Calculated properties

* bare C54-TiSi2(001) vs. a-SiO2 (4.1 OH/nm²), initial uptake of (1-ethyl-1,4-cyclohexadiene)(ethylbenzene)ruthenium with no inhibitor, gas-phase precursor at a pressure of 10 Pa: transition-state theory on optB88-vdW//r2SCAN+rVV10 (no better than guessing on published processes) (remark: r2SCAN+rVV10 missed its lab check on sticking probabilities; first steps on ideal surfaces, not a film's selectivity; one patch of a glass that a learned potential made; the limits are for a further step that takes 1 s or no time; the reference surface relaxed to a lower form; the slab has a lower form; this approach missed its lab check on selectivity; uptake on SiO2 is rough; uptake on TiSi2(001) may be too high) upper limit of log10 of the uptake rate on TiSi2(001) over that on SiO2 at 350 °C 5.8